{"compound": "Ca2Au3Ga", "space_group": "R-3m", "method": "r2SCAN meta-GGA", "K0 [GPa]": 83}
{"compound": "CrPt5", "space_group": "Pm", "system": "+1.2% uniaxial strain along [010]", "method": "HSE03", "volume [Å^3/atom]": 15.3}
{"compound": "Al2TaC2", "space_group": "C2/c", "method": "SCAN", "near-Fermi-level density of states (DOS, window half-width ≈ 0.4 eV) [states/eV per atom]": 0.255}
{"compound": "CsOsF6", "space_group": "R-3m", "system": "under uniaxial strain of +1% in the [1-100] direction, other dimensions fixed", "method": "DFT (PBEsol)", "remark": "doubtful: two programs disagree under PBEsol", "hole effective mass (harmonic mean over directions) [m_0]": 9.137}
{"compound": "NbMoAs4", "space_group": "P2/m", "method": "revTPSS", "near-Fermi-level density of states (DOS, window half-width ≈ 0.4 eV) [states/eV per atom]": 0.367}
{"compound": "RbMg4Sb3", "space_group": "P4/mmm", "method": "LMBJ", "calculated band-gap energy [eV]": 1.38}
{"compound": "ordered Co3Si0.5Ge1.5", "space_group": "Cm", "system": "-3.6% [001] uniaxial strain", "method": "DFT (PBEsol)", "near-Fermi-level density of states (DOS, window half-width ≈ 0.2 eV) [states/eV per atom]": 0.438, "strain energy [meV per atom]": 12.55, "uniaxial tensile stress (negative in compression) [GPa]": -9.259}
{"compound": "Ba2SnTe3", "space_group": "C2/c", "system": "under an applied pressure of 3 GPa", "method": "r2SCAN meta-GGA", "volume [Å^3/atom]": 37.8}